Calculated properties

Calculations on CoNi4 (I4/mmm) with TASK yield a net spin moment of 0.95 μ_B/atom.
With HSE06, we obtain for Mn2Ga2Se5 (P-3m1) (remark: not the ground state) a largest atomic spin magnetic moment of 4.604 μ_B.
With r²SCAN+D4, we obtain for BaBiF6 (C2/m) a density of states N(E) averaged over approximately EF ± 0.2 eV of 0.448 states/eV per atom.
Calculations on ScY6GaN8 (P3m1) with SOGGA11-X yield a calculated energy gap of 3.79 eV.